When a surface Cu atom (bonded to 9 Cu, and to B of the adsorbate; level with the adsorbate-free surface's top heavy atom; one of 2 alike) beside intact adsorbed BCl2 on bare Cu(111) slab (adsorption density 1.14 nm⁻²) is calculated with r2SCAN+rVV10, the minimum bond distance r_min(Cu–Cu) is 2.49 angstrom, the longest Cu–Cu bond length is 2.54 angstrom and the d(Cu–B_ads) is 2.10 angstrom.